Calculated properties

triclinic In2SnTe5 [P1] by B1WC -> computed E_gap 0.84 eV
cubic Ta3Mo [Fm-3m] by DFT (PBEsol) -> computed E_gap 0.00 eV
L1₁-ordered PtCu, +4.5% (11-20) biaxial strain, out-of-plane dimension fixed by SCAN -> computed E_gap 0.00 eV
WV4 [P-1] by HSE06 hybrid DFT -> computed E_gap 0.00 eV
trigonal Hg3S2Te [P3m1] by r2SCAN meta-GGA -> computed E_gap 0.00 eV
orthorhombic InAl2NP2 [Imm2], at a pressure of 4 GPa by r2SCAN meta-GGA -> computed E_gap 1.47 eV
cubic RbBaAs [F-43m] by HSE06 hybrid DFT -> computed E_gap 1.39 eV
rhombohedral RbCrF6 [R-3] by HSEsol -> computed E_gap 2.83 eV
BSi2As [I-42d], -1.5% biaxial strain in the (001) plane by r²SCAN+rVV10 -> computed E_gap 0.16 eV
hexagonal RuGe2Al6 [P-62m] by HSE06 hybrid DFT -> computed E_gap 0.00 eV
rhombohedral Al5N2As3 [R3m], at a pressure of 3 GPa by HSE06 hybrid DFT -> computed E_gap 0.00 eV
orthorhombic CaAuAgSiGe [C2221] by DFT-LDA -> computed E_gap 0.00 eV